We ran HSE06 on r²SCAN geometries on an In atom (neighbours O at 2.14, 2.14, 2.17, 2.20 and 2.23 Å; nearest metal Zn at 3.13 Å; 2.63 Å from the defect) at interstitial H (charge +1; as a hydroxyl; nearest metals Ga at 2.3 Å, Ga at 2.4 Å, In at 2.6 Å, Ga at 3.0 Å and Ga at 3.0 Å) in amorphous InGaZnO4 (cooled at 3 K/ps) (remark: such values missed their lab check, which had only other elements; a learned potential made the glass) and found that its quadrupole coupling C_Q of ¹¹⁵In is 214 MHz and its field-gradient asymmetry η is 0.42. We ran r2SCAN on an In atom (bonded to 5 O at 2.08 to 2.32 Å) in a-InGaZnO (In:Ga:Zn = 10:1:1) (defect-free quenched configuration #1) (remark: such values missed their lab check, which had only other elements; a learned potential made the glass) and found that its quadrupole coupling C_Q of ¹¹⁵In is -148 MHz and its field-gradient asymmetry η is 0.81.